Calculated properties

Zr2SSe2Te in No. 8, uniaxial [010] strain of -1.5%, laterally clamped / GAM / density of states within about 0.2 eV of the Fermi energy: 0.121 states/eV per atom
NbS in P-6m2, -1% biaxial strain in the (10-10) plane / DFT-PBEsol / density of states within about 0.2 eV of the Fermi energy: 0.588 states/eV per atom / mean Fermi speed: 5.866 10⁵ m/s / energy difference ΔE with respect to the unstrained lattice: 3.734 meV atom⁻¹ / average of the two in-plane principal stresses (tension taken as positive): -3.778 GPa
AgLi3 in No. 65 / DFT-r2SCAN / density of states within about 0.2 eV of the Fermi energy: 0.370 states/eV per atom / mean Fermi speed: 7.911 10⁵ m/s / Drude plasma energy ħω_p averaged over directions: 6.891 eV / direction-averaged ρλ: 9.903 10⁻¹⁶ Ω m²
AlWTi2 in No. 123 / LDA (VWN) / density of states within about 0.2 eV of the Fermi energy: 0.624 states/eV per atom / mean Fermi speed: 3.797 10⁵ m/s
RhNb2 in No. 140 / AM05 / density of states within about 0.2 eV of the Fermi energy: 0.824 states/eV per atom
Al2GaZr in No. 139 / DFT-PBEsol / density of states within about 0.2 eV of the Fermi energy: 0.314 states/eV per atom / mean Fermi speed: 6.554 10⁵ m/s / Voigt–Reuss–Hill shear modulus: 83.82 GPa / Young's modulus E in the Hill approximation: 200.6 GPa / elastic stiffness constant C11: 194.0 GPa / elastic stiffness constant C12: 106.8 GPa
Ca2LaS3 in P-3m1 / DFT-PBEsol / density of states within about 0.2 eV of the Fermi energy: 0.271 states/eV per atom / Voigt–Reuss–Hill shear modulus: 42.25 GPa / Young's modulus E in the Hill approximation: 105.2 GPa / elastic stiffness constant C11: 121.0 GPa / elastic stiffness constant C12: 35.51 GPa / elastic stiffness constant C13: 49.19 GPa
GaCoFeTi in No. 216, constrained to the TiFeCoAl lattice / WC / density of states within about 0.2 eV of the Fermi energy: 0.199 states/eV per atom / mean Fermi speed: 2.261 10⁵ m/s / maximum local spin moment: 0.000 μ_B